Calculated properties

We ran RPA@r2SCAN on Ti2Nb3Ru5 (P4/mmm) and found that its ΔHf is -0.43 eV atom⁻¹.
When Ti₅MoRh₄ (P4/mmm, tetragonal) is calculated with DFT (LDA), the ΔHf is -0.67 eV atom⁻¹.